Simulation summary

| Crystal | Symmetry | Method | Compression modulus [GPa] |
|---|---|---|---|
| tetragonal Sr7LaBi6Br2 | #123 | r²SCAN+rVV10 | 34 |
| tetragonal NiPt2Se3 | #135 | r2SCAN meta-GGA | 115 |